Simulation summary

With PET-OMat-S (machine-learned potential), we obtain for WNbSi (P-62m, #189) a volume of 15.7 Å³/atom.